Compound, Functional, Remark, Migration barrier of the pair of substitutional F and a vacancy on Cu sites [eV], Migration barrier of the interstitial F [eV]
bulk diffusion of F in fcc Cu, RPBE, the same calculation in r2SCAN missed its lab check, 0.91, 0.16